Calculations on substitutional Ca on the Ni site (CaNi) in NiSi (Pnma) (Δμi ≤ 0 and vacancy E_f ≥ 0 as the only bounds on the rich limits, no limits from other compounds) with r²SCAN (remark: not checked against measurements) yield a Ca impurity formation energy in the Ni-rich limit, referenced to bulk Ca of 4.30 eV and a Ca impurity formation energy in the Si-rich limit, referenced to bulk Ca of 3.35 eV.

Calculations on the surface step N2* → 2 N* over Si-terminated NbSi2(10-12) carrying 15.6 Si per nm² (1.53 nm² surface supercell) with r2SCAN+rVV10//rev-vdW-DF2 (remark: the same calculation in rev-vdW-DF2 missed its lab check on clean surfaces' barriers; the surface itself rearranges; the layer rearranges into a lower form than its reference; an adsorbed state may be short-lived; the layer has a lower arrangement that the search missed; the barrier may be far too high, as the path may not begin at the reactant's lowest pose; the layer is metastable) yield a forward barrier Ea,fwd, referenced to the adsorbed reactant of 1.22 eV.

With DD-PBE0 on HSE06 geometries, we obtain for the Hf–Si complex (HfAl–SiAl) in w-AlN (charge -1, spin 1/2, about Cs symmetry, nucleus: Si with 3 N at 1.85 to 1.87 Å and 1 Hf at 2.58 Å, part of the defect, 2.58 Å from the atom with the most spin) a spin-up minus spin-down electron count in the atom's Voronoi cell of 0.161 electrons.

Calculations on the Σ21 (4-21)[11-2] symmetric tilt grain boundary in rock-salt ZrN with LAK + Landauer transport (remark: the same calculation in r2SCAN missed its lab check on pure metals' clean boundaries) yield a specific resistance of 1.76 fΩ m², a ⟨R⟩, average electron reflection probability of 66.3 % and a G/A (Landauer) of 0.3764 ×10¹⁵ S/m².

With GGA-PBEsol, we obtain for ZnO (P63mc) (wurtzite phase, under uniaxial compressive stress in the [10-10] direction) (remark: not checked against measurements) an ideal strength in compression (first peak of true stress vs. strain) of 11.0 GPa and a compressive engineering strain at peak stress of 14 %.

With optB88-vdW//rev-vdW-DF2, we obtain for the reaction Ru(acac)2(CO)2* → Ru(acac)2(CO)* + CO* on Ru(10-15) precovered with 5.9 Al per nm² (1.69 nm² cell, acac: acetylacetonate) (remark: the same calculation in rev-vdW-DF2 missed its lab check on clean surfaces' barriers) a forward barrier Ea,fwd, referenced to the adsorbed reactant of 1.02 eV and an ETS relative to the gas-phase reactant of -3.57 eV.

With B2GP-PLYP-D3(BJ)//ωB97X-D3(BJ), we obtain for the gas-phase dissociation BMe3(NHMe2) → BMe3 + HNMe2 (remark: not checked against measurements) a dissociation energy at 0 K of 0.72 eV.

Calculations on the dissociation of Ta(CH3O)4(NH3)* into Ta(CH3O)4(NH2)* and H* on N-terminated ε-TaN(10-11) with optB88-vdW//rev-vdW-DF2 (remark: this method puts whole depositions too far uphill; a bond is so stretched that an adsorbate may be little more than its pieces) yield a reaction energy for separately adsorbed reactants and products of -0.89 eV.

With B2GP-PLYP-D3(BJ)//ωB97X-D3(BJ), we obtain for the gas-phase ion-pair formation e⁻ + BMe2(NC4H8) → BMe2⁻ + NC4H8⁺ (rearranged) + e⁻ (ligand: pyrrolidino) (remark: not checked against measurements) a thermodynamic threshold (T = 0 K) of 10.51 eV.

With r2SCAN ΔSCF on r2SCAN+rVV10 geometries, we obtain for a C atom (in C2H5; bonded to 3 H and C) of reacted AlEt3 (split into C4H10Al (on Ge) and C2H5 (on Ge)) on clean Ge(100)-p(2×2) surface with asymmetric dimers (adsorption density 0.78 nm⁻²) (remark: its lab check passed, but had no case like this; other products may be lower) a C 1s binding energy (referenced to the vacuum level of the adsorbate-free surface, calibrated to one measured line) of 289.26 eV.

Calculations on the gas-phase abstraction Si(CH3)3(N(CH3)2) + NH2 → Si(CH3)3(N(CH2)(CH3)) + NH3 with transition-state theory with Eckart tunneling on ωB97M-V//ωB97X-D3(BJ) yield a log10 rate constant (cm3 molecule-1 s-1, 100 °C, high-P limit) of -14.9, a log10 rate constant (cm3 molecule-1 s-1, 200 °C, high-P limit) of -14.6, a log10 rate constant (cm3 molecule-1 s-1, 300 °C, high-P limit) of -14.4 and a log10 rate constant (cm3 molecule-1 s-1, 400 °C, high-P limit) of -14.2.

With rev-vdW-DF2//r2SCAN+rVV10, we obtain for the etch step *HfF5 + *O + HF(g) + H2O(g) → *HfF5-F + *O-H + H2O(g) (HF splitting its H-F bond over HfF5 and O, with H2O as the proton's relay) on amorphous HfO2 with 6.7 F/nm² (at a site where one Hf atom starts bonded to F at 1.89, F at 2.06, F at 2.09, F at 2.15, F at 2.16, O at 1.96 Å, 1.19 nm² cell) (remark: not checked against measurements; an adsorbed atom ends beneath the surface; one patch of a glass that a learned potential made; one site of one small amorphous model; the surface is metastable, as it has a lower form) an energy of reaction at the most favorable site found, from isolated reactants to desorbed products of -0.67 eV.

Calculations on the reaction Si-Si + HBr → Si-Br + H-Si of one molecule with one Si-Si bond in amorphous SiOₓ with x = 1.75 (modelled as Si40O70) (at one 2.38 Å bond picked as typical, with the attacked Si bonded to 3 O and 1 Si, and the leaving Si to 3 O and 1 Si at angles of 107°, 108° and 118° to the bond, in the product) with r2SCAN+rVV10 (remark: the glass is a bond-switching model) yield a distance of the leaving Si from the Si under attack of 3.38 Å, a d(Si–Br) between the attacked atom and the Br from the molecule of 2.22 Å, a d(Br_molecule–H_transferred) of 2.80 Å and a Si···H distance (leaving atom to transferred atom) of 1.45 Å.

Calculations on gaseous SeMe(OtBu) (name: (tert-butoxo)(methyl)selenium) with binary-encounter-Bethe (BEB) theory on G0W0 levels//ωB97X-D3(BJ) (remark: not checked against measurements) yield an electron energy at the ionization cross section maximum of 72 eV.

With LAK on r2SCAN geometries, we obtain for a Zn atom (bonded to 4 O; 3.48 Å from the defect) at an O vacancy (charge 0; the missing O was bonded to 1 Ga and 2 Zn; nearest metals Zn at 1.6 Å, Zn at 1.6 Å, Ga at 1.6 Å, Zn at 3.3 Å and Zn at 3.4 Å) in amorphous Ga-Zn-O with Ga:Zn = 1:2 (remark: such values missed their lab check; a learned potential made the glass) a ⁶⁷Zn NQCC (C_Q) of 37.2 MHz.

Calculations on substitutional Ru on the Ta site (RuTa) in rock-salt TaC with RPBE (remark: not checked against measurements) yield a defect relaxation volume of -1.6 Å3, a formation energy sensitivity to equibiaxial tensile strain in the (001) plane, ∂E_form/∂ε of 50 meV/% and a strain coefficient of the formation energy for uniaxial stress along [100], tension positive of 21 meV/%.

Calculations on the gas-phase dissociation TaCl4(Me-amd)⁺ → TaCl3(Me-amd) + Cl⁺ (Me-amd: N,N'-dimethylacetamidinato) with ωB97M-V//ωB97X-D3(BJ) (remark: not checked against measurements) yield a ΔE_diss(0 K) of 8.50 eV.

Calculations on an O atom (bonded to 2 In and 1 Ga; 3.75 Å from the defect) at an O vacancy (charge +2; the missing O was bonded to 3 In and 1 Ga; nearest metals In at 2.1 Å, Ga at 2.2 Å, In at 2.3 Å, In at 2.6 Å and Ga at 3.4 Å) in amorphous In-Ga-O with In:Ga = 1:1 with HSE06 on r2SCAN geometries (remark: such values missed their lab check; a learned potential made the glass) yield a C_Q (e²qQ/h) of ¹⁷O of 4.70 MHz.

With GGA-PBEsol, we obtain for diffusion of interstitial Ni in zinc-blende BN (path: the lowest for long-range travel, charge +2) (remark: not checked against measurements) an Em of 1.05 eV.

With r²SCAN, we obtain for an In atom (bonded to 6 O; to 7 O without the defect; 2.66 Å from the defect) at an O vacancy (charge 0; the missing O was bonded to 4 In; nearest metals In at 1.6 Å, In at 1.9 Å, In at 2.0 Å, In at 2.7 Å and In at 3.6 Å) in amorphous In-Ga-Zn oxide (In:Ga:Zn = 4:1:1) (remark: not checked against measurements; a learned potential made the glass; with the core hole its sign may differ) a ΔEB(In 1s, initial state) with respect to the pristine-film In average of -0.10 eV and an initial-state chemical shift of the In 1s XPS binding energy from the same atom's defect-free value of 0.03 eV.

Calculations on Zn segregant at the N-terminated Ir(111)/TiN(111) coincidence interface (areal solute density 1/1.02 nm⁻², commensurate 16:13 surface cells, θ = 13.9°, ε(TiN) = 0.8%, 0.8%) with GGA-PBEsol (remark: the same calculation in r2SCAN missed its lab check; an idealized interface, with no sites tried inside the TiN) yield a Rice-Wang strengthening energy per solute atom (positive = strengthening, negative = embrittling), solute remaining on the Ir surface of -1.33 eV.

Calculations on substitutional Br on the C site (BrC) in 3C-SiC (F-43m) (q = +1, defect density 1×10²⁰ cm⁻³, without phonon-carrier scattering) with r2SCAN + T-matrix and Boltzmann transport (remark: this method missed its lab check on dopants that give free carriers; may not be converged in the phonon mesh) yield a κ_lat at 300 K with the defects modeled as pure mass disorder of 229 W m-1 K-1.

With LAK on r2SCAN geometries, we obtain for an O atom (bonded to 4 Zn; 2.63 Å from the defect) at an O vacancy holding one H (charge -1; as H on metal; the missing O was bonded to 1 In and 3 Zn; nearest metals In at 1.7 Å, Zn at 1.9 Å, Zn at 2.0 Å, Zn at 2.2 Å and Zn at 3.1 Å) in amorphous In-Zn-O with In:Zn = 1:3 (remark: such values missed their lab check; a learned potential made the glass; it may ionize in a larger cell; metals trap two of the electrons, and in HSE06 such forms are almost never as stable as charge +1) a C_Q (e²qQ/h) of ¹⁷O of -2.40 MHz.

Calculations on the surface reaction MoCl4(a) → MoCl3(a) + Cl(a) on the Si termination of tetragonal MoSi2(112) in the presence of 8.1 preadsorbed Cl atoms per nm² (1.24 nm² surface supercell) with optB88-vdW//rev-vdW-DF2 (remark: the same calculation in rev-vdW-DF2 missed its lab check on clean surfaces' barriers; the layer has a lower arrangement that the search missed; the surface itself rearranges; may include a further rebuilding of the surface; no saddle, and the path may rise further) yield a maximum energy along the proposed reaction path, relative to the gas-phase reactant of 1.41 eV.

With HISS, we obtain for Sn on Y's site in cubic Y2O3 (Ia-3) (on the Y site with 6 O neighbours at a mean 2.28 Å, net spin 0 μB at charge -1 and 1 μB at charge -2) (remark: one charge is never the lowest (negative U); such values missed their lab check) a vertical optical transition energy for electron ionization at q = -2 of 1.93 eV.

With RPBE ΔSCF on r2SCAN+rVV10 geometries, we obtain for an F atom (in F5Mo; bonded to Mo; F-Mo 1.82 Å) of reacted MoF6 (split into F5Mo (on O and W) and F (on W)) on (110) surface of tungsten with a 2×1 superstructure of oxygen in threefold hollows at half-monolayer coverage (adsorption density 0.88 nm⁻²) (remark: not checked against measurements; other products may be lower) a ΔBE(F 1s) vs. F bonded to Mo in MoF6(g) (adsorbate-free surface work function Φ added) of -3.58 eV.

With HSE06 on r2SCAN geometries, we obtain for a Ga atom (bonded to 5 O at 1.88 to 1.96 Å) in amorphous Ga-Zn oxide (Ga:Zn = 2:1) (defect-free, quenched sample 8) (remark: such values missed their lab check; a learned potential made the glass) a ⁷¹Ga C_Q of -17.0 MHz.

Calculations on hydrogen abstraction from CH3CH2OH* by acac*, yielding CH3CH2O* and Hacac*, on Pt(111) (Hacac: acetylacetone (enol), acac: acetylacetonate) with RPBE//rev-vdW-DF2 (remark: the top lies below the separated reactants or products) yield an activation energy relative to the separately adsorbed reactants of 0.35 eV.

Calculations on an O atom (bonded to 1 In, 2 Ga and 1 Zn at 1.90 to 2.39 Å) in a-InGaZnO (In:Ga:Zn = 1:2:1) (pristine, quenched model 6) with r²SCAN (remark: such values missed their lab check; a learned potential made the glass) yield a C_Q (e²qQ/h) of ¹⁷O of 2.50 MHz and an asymmetry parameter η of the electric field gradient tensor of 0.67.

With HSE06-D3(BJ)//r2SCAN+rVV10 with a CCSD(T) cluster correction, we obtain for the etch step (*C)3CH + NF2(g) → (*C)3C• + NHF2(g) (NF2• taking H) on H-saturated diamond(111) with every topmost C atom capped by one H (0.88 nm² supercell) (remark: not checked against measurements; a state is metallic, and so sensitive to the k-mesh; its electronic state is in doubt) an E_ads of the reactant (negative if bound) of -0.10 eV.

Calculations on the N–vacancy complex (NO–VAl) in θ-Al2O3 (C2/m) (charge -3, spin 1/2, on the Al site with 4 O at a mean 1.77 Å and the O site with 3 Al at a mean 1.83 Å, about Cs symmetry, nucleus: Al with 5 O at 1.87 to 2.06 Å and 1 N at 1.92 Å, 1.92 Å from the atom with the most spin, mean of 2 alike) with r2SCAN on HSE06 geometries (remark: the isotropic part lacks core polarization) yield an a_iso(²⁷Al) of -31.1 MHz and a b(²⁷Al) = (A∥ − A_iso)/2 of 2.12 MHz.

Calculations on an interstitial Pt atom (Pt(i)) in zircon-type ZrSiO4 (under the most favourable growth conditions for the dopant, Δμ_Pt = 0 eV relative to the elemental phase) with r2SCAN with HSE06 band edges (remark: a lower state may be missing; not checked against measurements) yield a ΔEf(q = -4) with the Fermi energy at the VBM of 28.71 eV and a formation energy ΔEf with the Fermi level at the center of the bandgap of 6.26 eV.